First-principles data

According to GGA-PBEsol, the (100) surface of TbScGe in I4/mmm (8.4 Å film) has a computed E_gap of 0.00 eV. According to HISS+SOC, a (110)-oriented film of GaInLaY (about 8 Å thick, with Tl for the outermost In) has a computed E_gap of 0.00 eV. According to r²SCAN, CsRb3Hg4 in P1 has a computed E_gap of 0.00 eV. At the optB88-vdW level, Co₂Lu₂Mg₃Y₂ in P2/m, #10 shows a computed E_gap of 0.00 eV. According to r²SCAN, Fe5CoNi4 in P4/m has a computed E_gap of 0.00 eV. At the HSE12s+SOC level, the (110) Ni₂SnTi surface in Fm-3m, #225 (8.5 Å film) shows a computed E_gap of 0.00 eV. Measurements on bulk Ni2SnTi (Heusler, Fm-3m) find a band gap of 0 eV (a metal, no gap). According to HSE06, As₂BaCu₄ in R-3m, #166 has a computed E_gap of 0.00 eV. At the HSE06 level, Al₂In₂N₃P in P3m1, #156 shows a computed E_gap of 0.00 eV. At the GGA-PBEsol level, the (110) surface of MnAu8Cu2 in C2/m (7.7 Å film) shows a computed E_gap of 0.00 eV. At the GW (G₀W₀@r²SCAN) level, the (100) RuSe₄W₂ surface in P-1, #2 (13.1 Å film) shows a computed E_gap of 1.45 eV. According to HSE06, the (010) HfN₂Ti₂ surface in Immm, #71 (6.1 Å film) has a computed E_gap of 0.00 eV. According to HISS, a 2D slab of CdH₃I₃S in P1, #1 (4 layers) has a computed E_gap of 2.31 eV. According to TM, the (100) Hf₂N₃Ti surface in P2₁/m, #11 (5.4 Å film) has a computed E_gap of 0.00 eV. At the HSE06 level, AgCu₂InO₈P₂ in C2/m, #12 shows a computed E_gap of 2.79 eV. According to r²SCAN, BPdPt₂ in Cmcm, #63 has a computed E_gap of 0.00 eV. According to HSE06, MgScZn₃ in Cmcm, #63 has a computed E_gap of 0.00 eV. According to HSE06, the (10-10) Ga₂RhSr₆ surface in P-62m, #189 (15.3 Å film) has a computed E_gap of 0.00 eV. According to HISS, the (010) C₃La₂MoW surface in Cm, #8 (6.8 Å film) has a computed E_gap of 0.00 eV. At the LDA level, a 2D slab of PdPtSeTe₃ in P3m1, #156 (2 layers) shows a computed E_gap of 0.00 eV. At the HSE03 level, the (10-10) AsFe₃ surface in P6₃/mmc, #194 (8.7 Å film) shows a computed E_gap of 0.00 eV. At the HSE06 level, the (100) InPd₇ surface in I4/mmm, #139 (7.8 Å film) shows a computed E_gap of 0.00 eV. At the HSE06 level, the (100) Al₂BaS₄ surface in P4/nbm, #125 (3.8 Å film) shows a computed E_gap of 3.98 eV. Experiment gives bulk Al2BaS4 (cubic, Pa-3) a band gap of 4.1 eV. At the HSE06 level, the (100) BaCaLa surface in P4/nmm, #129 (7.8 Å film) shows a computed E_gap of 0.00 eV. At the r²SCAN level, PtCo2Cu3 in Pm shows a computed E_gap of 0.00 eV.